DFT results

Within r2SCAN meta-GGA, orthorhombic Fe2Ir3Sn in Cmmm, no. 65 is found to have a magnetic moment per atom of 0.00 μB/atom.